Computed values

Li/Hf co-doped rocksalt AlN with 4.17% Li and 8.33% Hf on the cation sites, stress-free, one quasi-random Al42Hf4Li2N48 cell by r²SCAN+rVV10 (remark: not checked against measurements) => unit-cell edge length a 4.105 Å
intermediate of Si-Si bond oxidation by H2O2 in SiF3-SiH(SiH3)2 (Si cluster model) in aqueous solution, 3 further explicit waters, etchant at 1 mol/L, multistep oxidation; at this point: adduct by ωB97M-V/SMD//B3LYP-D4 => Wiberg index of the scissile Si–Si bond to the leaving group 0.84, intrinsic atomic orbital partial charge on the central silicon atom 1.67 e, net atomic charge of the leaving Si from IAO population analysis -0.10 e, bond order (Wiberg) of the new Si–O linkage 0.52
Si(100)-(2×1), with one F on each dimer atom, O atom (in C5H2F6O2; bonded to H and C; donating an H bond to O) of reacted hexafluoroacetylacetone (enol) (inserted into a surface Si-Si bond), coverage 0.85 per nm² by r²SCAN+rVV10 (remark: other products may be lower) => d_O-H 0.97 Å, d_O-C 1.33 Å, d(H···O) of the donated H-bond 2.00 Å, height relative to the topmost heavy atom of the surface before adsorption 2.0 Å
SrO-terminated tetragonal SrTiO3(001), hydroxylated, bearing 3.3 μ2-OH between Sr pairs and 3.3 lattice OH per nm², etch step *Sr + *OH + HF(g) + HF(g) → *Sr-F + HF(g) + H2O(g) (HF turning OH into H2O, with a second HF as the proton's relay, with its F going to Sr), 1.21 nm² cell by rev-vdW-DF2//r²SCAN+rVV10 (remark: not checked against measurements; a better way to the gas may need less; no saddle was found; other bonds change too; the surface is metastable, as it has a lower form) => max_(i<j) (Ej − Ei) along the reaction path, including desorption 2.66 eV
amorphous In-Ga-O with In:Ga = 1:2, Ga atom (bonded to 4 O; 2.92 Å from the defect) at interstitial H (charge -1; as a hydroxyl; nearest metals Ga at 2.3 Å, Ga at 2.5 Å, In at 2.5 Å, Ga at 2.9 Å and In at 3.0 Å) by HSE06 on r²SCAN geometries (remark: such values missed their lab check; a learned potential made the glass; metals trap two of the electrons, and in HSE06 such forms are almost never as stable as charge +1; includes a lasting rearrangement of the glass) => C_Q(⁷¹Ga) -14.4 MHz
amorphous Ga-Zn oxide (Ga:Zn = 5:1), O atom (bonded to 1 Ga and 2 Zn; 3.21 Å from the defect) at an O vacancy holding one H (charge +1; as H on metal; the missing O was bonded to 2 Ga and 1 Zn; nearest metals Ga at 1.8 Å, Ga at 2.2 Å, Zn at 2.4 Å, Ga at 2.9 Å and Ga at 3.1 Å) by r2SCAN (remark: not checked against measurements; a learned potential made the glass; without the cell's charged background, about 0.2 eV higher per unit of positive charge; with the core hole its sign may differ) => ΔEB(O 1s, initial state) with respect to the pristine-film O average -0.43 eV, ΔEB(O 1s, initial state) with respect to the same site in the defect-free cell 0.18 eV
adsorbate-free hexagonal La2O3(0001), etch step SOCl2(g) → Cl (on 2 La) + SOCl (on 1 La and 1 O), with the surface's La-O formed (SOCl2 breaking its S-Cl bond), 1.20 nm² cell by r²SCAN+rVV10 (remark: the path starts from an adduct; the saddle covers only a later part of the step) => ZPE correction to Ea (adsorbed state → TS) -0.01 eV
an O vacancy near the interface of amorphous Al2O3 on monolayer MoS2, 4.4 Å into the amorphous Al2O3 from interface 1, at a site bonded to 3 Al by r²SCAN+rVV10 (remark: one site in one model; includes a wider rearrangement of the stack; not converged with the cell's size; a lower structure may be missing; the same calculation in HSE06 missed its lab check) => effective correlation energy U (negative for negative-U behavior), charge state +1 -0.27 eV
amorphous In-Zn-O with In:Zn = 5:1, In atom (bonded to 6 O at 2.09 to 2.45 Å), defect-free, quenched sample 6 by r²SCAN with semicore states (remark: such values missed their lab check, which had only other elements; a learned potential made the glass) => C_Q (e²qQ/h) of ¹¹⁵In 252 MHz
barium and tungsten co-doped Hf0.5Zr0.5O2, antipolar orthorhombic phase (Pbca), at 6.25% and 6.25% of cation sites, respectively, stress-free, one quasi-random Hf14Zr14Ba2W2O64 cell by PBEsol (remark: not checked against measurements) => shortest lattice parameter of the pseudocubic cell 5.062 Å, middle pseudocubic lattice parameter 5.112 Å, long-axis lattice parameter of the pseudocubic cell 5.252 Å
near-interface Si dangling bond (two C and one O back-bonds) at SiO2/3C-SiC(001), 0.8 Å into the 3C-SiC from interface 1, total charge 0, reaction: Si• + H2O → Si-OH + H by HSE06 (remark: one path at one site in one model; the bonds that change differ from those named; a higher saddle may be missing; the products have a lower arrangement; not checked against measurements) => reverse reaction barrier 0.71 eV
diffusion of Ni through the fcc Rh lattice by r2SCAN (remark: this method missed its lab check) => relative energy of substitutional Ni, referenced to the most stable Ni state there 0.00 eV, energy of the Ni–vacancy complex on Rh sites above the most stable Ni configuration there 1.80 eV
polar orthorhombic (Pca21) Hf0.5Zr0.5O2 with Ti on 12.5% of the cation sites, (111) film at 0% biaxial strain, one quasi-random Hf14Zr14Ti4O64 cell, uniform polarization reversal with the polar and spacer layers swapping roles by HSE06 on r²SCAN+rVV10 geometries (remark: another path to the same state is lower) => calculated energy band gap (at the transition state) 4.97 eV
amorphous In-Ga oxide (In:Ga = 1:1), 36 Ga atoms, defect-free, quenched sample 6 by r2SCAN (remark: not checked against measurements; a learned potential made the glass) => mean initial-state ΔEB(Ga 1s) for the 17 sites with Ga–O coordination number 4 (zero at the mean of all Ga sites) 0.01 eV, mean initial-state ΔEB(Ga 1s) for the 17 sites with Ga–O coordination number 5 (zero at the mean of all Ga sites) -0.02 eV
the reactant complex of the gas-phase ligand exchange Nb(CH3O)5 + Zn(C2H5)2 → Nb(C2H5)(CH3O)4 + Zn(C2H5)(CH3O), singlet by ωB97M-V//ωB97X-D3(BJ) (remark: not checked against measurements) => 298 K enthalpy referenced to the isolated reactants -47.0 kJ/mol
zinc-blende gallium arsenide, F_As, charge +2, C2v symmetry, atom: the defect's F, with 2 Ga as neighbours by RPBE at r²SCAN's lattice => ωE (stiffest axis, all other atoms clamped, 64-site cell, 1 k-point) 202 cm-1
dissociation of adsorbed CH3CH2I to adsorbed CH3CHI and H on Ru(0001) with 2.5 preadsorbed acetylacetonate ligands per nm², 1.59 nm² cell, acac: acetylacetonate by rev-vdW-DF2 (remark: not checked against measurements) => reaction energy E_rxn, non-interacting separate adsorbates 0.96 eV
pristine Au(111), ordered monolayer of the carboxylic acid C12H24O3 (R-COOH → RCOO* + ½ H2, R = 11-hydroxyundecyl), 5.49 molecules per nm², 2 per cell by rev-vdW-DF2 (remark: without the herringbone reconstruction) => number of gauche defects in the tails 0 per cell, mean molecule–substrate bond count 2 per molecule, average O(molecule)–Au(surface) bond distance 2.23 Å
reaction Al(CH3CH(CH2)CH3)3* + Ni(tmeda)Cl2* → Al(CH3CH(CH2)CH3)3Cl* + Ni(tmeda)Cl* on Al-terminated Ni2Al3(10-11), tmeda: tetramethylethylenediamine by r²SCAN+rVV10//rev-vdW-DF2 (remark: the same calculation in rev-vdW-DF2 missed its lab check; the barrier may be far too high, as the path may not begin at the reactant's lowest pose; only an estimate, as no saddle converged) => reaction barrier referenced to the separately adsorbed reactants 0.55 eV
WN [Pm-3m], Bi on N's site, rich limits set by the pure elements or spontaneous vacancies, ignoring other compounds by optB86b-vdW on r²SCAN geometries (remark: not checked against measurements) => solution energy of Bi under W-rich conditions, relative to bulk Bi 8.35 eV, solution energy of Bi under N-rich conditions, relative to bulk Bi 9.43 eV
molybdenum disilicide [No. 139], vacancy-mediated migration of Re, on Mo's site, paired with a vacancy of Mo by optB86b-vdW on r²SCAN geometries (remark: the same calculation in r2SCAN missed its lab check; may not be converged with the cell's size; a structure wasn't relaxed in its final electronic state; an upper bound) => activation energy of diffusion at a fixed vacancy concentration 5.89 eV
titanium diboride [No. 191], In interstitial migration by optB86b-vdW on r²SCAN geometries (remark: not checked against measurements; may not be converged with the cell's size) => dissolution energy of In at the rate-limiting saddle point (reference: bulk indium) 16.76 eV
gaseous Cr(CO)4(NCMe), name: (acetonitrile)tetracarbonylchromium by ωB97M-V//ωB97X-D3(BJ) (remark: not checked against measurements; far from the other functionals; the double hybrid and the other functionals disagree; a ground state's spin is unsure) => ionization energy (adiabatic) 6.20 eV
an extra F atom in amorphous Ru80P20, mean over cells, most stable site half filled in equilibrium with ideal F2 gas by RPBE on rescaled r²SCAN geometries (remark: not checked against measurements; a most stable site has a host atom moved to another place, and a lower one may have been missed; a learned potential made the glass) => log10 of the gas pressure in bar at 25 °C -2.0, log10 of the gas pressure in bar at 100 °C 0.1, log10 of the gas pressure in bar at 400 °C 3.6
tantalum [No. 229], Ar_i, under 1 bar of Ar, if no compound forms by r²SCAN+rVV10 on rescaled r²SCAN geometries (remark: not checked against measurements) => common logarithm of the equilibrium Ar-to-host atom ratio in solid solution at 100 °C -121.2, common logarithm of the equilibrium Ar-to-host atom ratio in solid solution at 400 °C -70.1, common logarithm of the equilibrium Ar-to-host atom ratio in solid solution at 800 °C -46.4
amorphous In-Zn-O with In:Zn = 2:1, O atom (bonded to 4 In; 2.60 Å from the defect) at an O vacancy (charge 0; the missing O was bonded to 3 In; nearest metals In at 1.6 Å, In at 2.0 Å, In at 2.4 Å, Zn at 3.1 Å and In at 3.5 Å) by HSE06 on r²SCAN geometries (remark: such values missed their lab check; a learned potential made the glass) => nuclear quadrupole coupling constant C_Q of ¹⁷O -1.83 MHz
amorphous-phase Ga2O3, Ga atom (bonded to 5 O; 3.63 Å from the defect) at interstitial H (charge +1; as a hydroxyl; nearest metals Ga at 2.3 Å, Ga at 2.4 Å, Ga at 2.7 Å, Ga at 2.7 Å and Ga at 3.0 Å) by HSE06 on r²SCAN geometries (remark: such values missed their lab check; a learned potential made the glass) => C_Q(⁷¹Ga) -12.7 MHz
monoclinic zirconia [No. 14], C_O–Ge_Zr pair, charge +1, spin 1/2, on the O site with 4 Zr at a mean 2.21 Å, about C1 symmetry, nucleus: C with 1 O at 1.41 Å, 1 Ge at 1.90 Å and 2 Zr at 2.33 to 2.72 Å, part of the defect and with the most spin by PBEsol on HSE06 geometries (remark: this charge is never the stable one) => carbon-13 contact hyperfine coupling 77.3 MHz, ¹³C anisotropic hyperfine parameter b (A∥ = a + 2b) 61.2 MHz, spin density integrated over the atom's Voronoi cell 0.660 electrons
barium titanate [No. 99], mode I cleavage on (110), tetragonal perovskite structure, a cut that shares one atomic plane's atoms between the two sides, with O outermost on both sides by r²SCAN+rVV10 on r²SCAN geometries (remark: not checked against measurements; in r2SCAN the structure is unstable, or nearly so, even before it's strained; may depend on the slab's thickness) => Griffith work of fracture after relaxation in a 1×1 in-plane cell (both fracture surfaces together) 2.89 J/m2
reaction Zr(MeCp)2* → Zr(MeCp)* + (MeCp)* on Al-terminated D023-ZrAl3(110) by r²SCAN+rVV10//rev-vdW-DF2 (remark: the same calculation in rev-vdW-DF2 missed its lab check) => ETS − EIS, with the adsorbed reactant as initial state 0.82 eV
aluminum fluoride, Al primary knock-on atom (PKA), α-AlF3 structure, bonded to 6 F, 176-atom cell at 0 K, kicked along [1 -0.81 -0.19 0.09], 38° from pointing at a bonded neighbour, on a line that passes 1.0 Å from the F atom 3.4 Å ahead, one trajectory after a recoil of 42.8 eV by r²SCAN molecular dynamics => potential energy relative to the perfect crystal at 36.14 fs 21.83 eV, potential energy relative to the perfect crystal at 55.73 fs 25.77 eV, potential energy relative to the perfect crystal at 82.18 fs 28.62 eV, potential energy relative to the perfect crystal at 120.06 fs 26.55 eV, potential energy relative to the perfect crystal at 182.13 fs 20.05 eV, potential energy relative to the perfect crystal at 269.69 fs 18.05 eV
shorted MIM capacitor with a wurtzite AlN(0001) dielectric and Pt(111) electrodes, 8 cation planes thick, fcc Pt strained to fit the film, abrupt single-domain model, with 1/3 N added for each outermost cation at its top interface, polarized toward the top interface by r²SCAN+rVV10 (remark: not checked against measurements; an electrode reconstructed; an electrode reconstructed in the reference capacitor) => change in conduction band offset at the top electrode relative to the stoichiometric interface -0.45 eV